Simulation summary

La6As2PSe3 (C2/m)
functional: r2SCAN+rVV10
formation energy: -2.12 eV per atom